Crystal	Space group	Functional	Long-wavelength index of refraction	Optical permittivity ε_opt	n at 589 nm	Long-wavelength Δn	Δn(589 nm)	Abbe number (ν_d)
C₈H₃₀N₄O₁₂P₄	P1̄, no. 2	r²SCAN+rVV10 shifted to the HSE06 gap	1.62	2.63	1.64	0.033	0.033	76